Na2Ti2Sb2O (I4/mmm), -2.4% biaxial strain in the (001) plane by PBEsol → magnetic moment 0.00 Bohr magnetons per atom